crystal, symmetry, functional, energy of mixing from BaPo and BaTe in the Fm-3m structure [meV/atom]
tetragonal Ba2PoTe, P4/mmm, HSE, 3.975